According to PBEsol+D3(BJ), Cd2ZnMgTe2Se2 (Cm, monoclinic) (remark: doubtful: it includes the strain energy of another functional's geometry) has an E_mix (ref. MgZnCd2Te4 and MgZnCd2Se4, both Cm) of 28.24 meV atom⁻¹.